According to optB86b-vdW on r2SCAN geometries, Os at the Mo position (Os_Mo) in Mo2C (space group Pbcn, No. 60) (chemical potentials bounded by the elemental phases or spontaneous vacancy formation, competing compounds not considered) (remark: not checked against measurements) has a solution energy of Os under Mo-rich conditions, relative to bulk Os of 1.17 eV and a solution energy of Os under C-rich conditions, relative to bulk Os of 0.89 eV.

At the PBEsol on HSE06 geometries level, Mn on Ga's site next to Sc on Ga's site in wurtzite GaN (space group P63mc) (charge +1, spin 3/2, about Cs symmetry, nucleus: Mn with 4 N at 1.85 to 1.96 Å, part of the defect and with the most spin) (remark: transition-metal guests' couplings missed their lab check; the orbital term is left out, and may be large) shows an A_iso(⁵⁵Mn) of -85.5 MHz and an axial hyperfine constant b(⁵⁵Mn) (A∥ = A_iso + 2b) of 26.4 MHz.

According to RPBE on rescaled r2SCAN geometries, a free-standing [0001] NW (diameter 0.95 nm) of VSi2 (space group P6222, No. 180) (longitudinal transport at 300 K, one 36-atom V12Si24 unit per period) (remark: not checked against measurements) has a G_ball of 1.63 G₀, a ballistic conductance per unit cross-sectional area of 0.173 ×10¹⁵ S/m², a ballistic conductance per unit area normalised by its bulk value of 0.418, a conductivity relative to bulk at the same constant relaxation time of 0.163 and a majority-spin ballistic conductance fraction G_maj/(G_maj + G_min) of 56 %.

According to r2SCAN molecular dynamics, the recoil ejection of H from the surface of surface obtained by adding 1.7 HCl units per nm² to clean Si(100) with p(2×2) dimer buckling (outward normal impulse on the hydrogen atom, bound to 1 surface silicon atom and recessed 0.51 Å from the highest atom, recoil energy 3.706 eV, one trajectory in a 1.18 nm² cell at 0 K) has a potential energy change at 2.14 fs of 1.10 eV, a potential energy change at 4.94 fs of 2.49 eV, a potential energy change at 9.17 fs of 3.12 eV and a potential energy change at 15.19 fs of 3.38 eV.

According to rev-vdW-DF2 on r2SCAN+rVV10 geometries, one Br atom on free-standing monolayer h-BN with a six-atom pore (one ring) whose 6 edge atoms are each terminated by one H (at the penetration transition state) has a total spin magnetic moment of 1 μ_B.

According to DFT-HSE06, Ga on Si's site next to Zr on Si's site in alpha-quartz SiO2 (space group P3221) (charge 0, spin 1/2, about C1 symmetry, nucleus: Ga with 4 O at 1.75 to 1.93 Å, part of the defect, 1.93 Å from the atom with the most spin) (remark: HSE06, which gave the structure, may spread the hole too far; the isotropic part lacks core polarization) has a principal value of A(⁶⁹Ga) closest to zero of -71.4 MHz, a ⁶⁹Ga A-tensor eigenvalue of intermediate magnitude of -72.9 MHz and a ⁶⁹Ga principal hyperfine coupling constant (largest in magnitude) of -75.7 MHz.

At the ωB97M-V/SMD//B3LYP-D4 level, Si–O bond scission in Si(GeH3)3-OH, a molecular model of SiGe, via acidic hydrolysis with H3O⁺ in water (with 3 extra explicit water molecules and 1 M etchant, via an associative route) (remark: this method missed its lab check; probably too high, as the hydronium must stay beside the bond) shows a reactant complex (RC) electronic energy relative to infinitely separated reactants of -38.9 kJ/mol, an electronic energy of the first transition state (Si–O bond formation with hydrogen transfer) with respect to the isolated reactants of -4.2 kJ/mol, an adduct-intermediate electronic energy measured from the reactants at infinite separation of -4.9 kJ/mol, an electronic energy of TS2 (Si-O bond cleavage and H transfer) relative to the separated reactants of -2.9 kJ/mol and a product complex (PC) electronic energy relative to infinitely separated reactants of -39.0 kJ/mol.

At the HSE06 ΔSCF on r2SCAN+rVV10 geometries level, a surface Hf atom (bonded to 6 O; 0.9 Å below the adsorbate-free surface's top heavy atom) beside reacted SiMe3(NHSiMe3) (split into C3H10NSi (on Hf) and C3H9Si (on O)) on bare monoclinic HfO2(001) (coverage 0.95 per nm²) (remark: its lab check passed, but had no case like this; the surface is metastable, as it has a lower form; its calibration, in a metal, may not carry over; other products may be lower; less sure for a transition metal in a compound) shows a Hf 4f7/2 binding energy (referenced to the vacuum level of the adsorbate-free surface, calibrated to one measured line) of 21.95 eV.

At the r2SCAN+rVV10//rev-vdW-DF2 level, Cl loss from adsorbed NiCl2 to give NiCl* and Cl* on the Ni/Si termination of NiSi(111) after preadsorption of 5.2 I atoms nm⁻² (surface cell area 1.16 nm²) (remark: this method puts whole depositions too far uphill; the layer rearranges into a higher form than its reference, and a lower one may exist; it may split as it lands) shows an energy change of the surface reaction, each species adsorbed on its own of -0.63 eV.

According to RPBE-D3//r2SCAN+rVV10, adsorbed CF3 on amorphous Al2O3 at an OH coverage of 7.2 groups per nm² (molecularly adsorbed at 0.90 per nm²) (remark: not checked against measurements; one small patch, and a learned potential made the glass; the surface is metastable, as it has a lower form) has an adsorption energy, defined as E(adsorbate/surface) − E(surface) − E(free adsorbate) of -0.22 eV.

According to DD-PBE0 on HSE06 geometries, Ni at the La position (Ni_La) in hexagonal La2O3 (space group P-3m1, No. 164) (charge 0, spin 3/2, about C3v symmetry, nucleus: O with 1 Ni at 1.94 Å and 3 La at 2.35 Å, 1.94 Å from the atom with the most spin) has an a_iso(¹⁷O) of -17.2 MHz, an electron–nuclear dipolar coupling constant T for ¹⁷O (A∥ = A_iso + 2T) of -8.43 MHz, a ¹⁷O quadrupole coupling constant of -4.19 MHz and a Voronoi atomic spin population ρ of 0.166 electrons.

According to DFT-HSE06, Y at the Zr position neighboring Al at the Zr position (Y_Zr–Al_Zr) in monoclinic ZrO2 (space group P21/c, No. 14) (charge -1, spin 1/2, about C1 symmetry, nucleus: Zr with 7 O at 2.08 to 2.22 Å, 3.2 Å from the atom with the most spin) (remark: this charge is never the stable one) has a CQ(⁹¹Zr) of -22.3 MHz, an EFG asymmetry parameter η of 0.62, a Voronoi atomic spin population ρ of -0.005 electrons, a s-orbital spin population in the atom's PAW sphere of -0.001 electrons and a Nd↑ − Nd↓ in the atom's PAW sphere of -0.003 electrons.

At the RPBE//r2SCAN+rVV10 level, the reaction O-Sn(iPr)(NMe2)2* + H2O → O-Sn(iPr)(NMe2)(OH)* + HNMe2 (co-reactant's ligand exchange; following O-H* + Sn(iPr)(NMe2)3 → O-Sn(iPr)(NMe2)2* + HNMe2; the grafted Sn is bonded to one O and two OH of the surface) on hydroxyl-covered β-Ga2O3(010) surface bearing 5.8 terminal and 5.8 bridging OH groups nm⁻² (1.37 nm² surface cell) (remark: not checked against measurements; other bonds change too; the reference surface relaxed to a lower form) shows a reaction energy after desorption of the gaseous product, relative to the separated reactants of -1.05 eV and a desorption energy of the gas-phase product of -0.56 eV.

According to RPBE//rev-vdW-DF2, the elementary step CH3CH2OH* → CH3CH2O* + H* on CH2CHCH2-covered Ir(111) with 2.9 preadsorbed CH2CHCH2 per nm² (surface cell area 1.03 nm²) (remark: the reactant is unbound in this method, so this means little) has a forward activation barrier from the adsorbed reactant of 1.17 eV.

At the harmonic transition-state theory on RPBE//rev-vdW-DF2 level, *SiH4 → *SiH3 + *H on Rh(111) predosed with fluorine to 11.9 atoms nm⁻² (surface cell area 1.01 nm²) shows a log10 γ (reaction probability per gas-phase collision with the surface, no blocking by the layer, 300 °C) of -12.8.

According to rev-vdW-DF2, the reaction MoCp2Cl2* → MoCp2Cl* + Cl* on Mo(110) precovered with 1.7 (Cp) per nm² (surface cell area 1.75 nm²) (remark: this method missed its lab check on clean surfaces' barriers; the path may rise further; any barrier to entering the layer is left out; only an estimate, as no saddle converged; further bonds break past the saddle) has an ETS relative to the gas-phase reactant of -2.14 eV.